DFT results

- Ir2Si in Pnma, No. 62, (100) facet, 5.3-Å-thick slab: HSE06 (remark: doubtful) mean density of states in a window of roughly ±0.2 eV centred on EF 0.457 states/eV per atom